DFT results

[DD-r2SCANH] NS₂O in P1̄, under 8 GPa: computed minimum direct band gap = 3.356 eV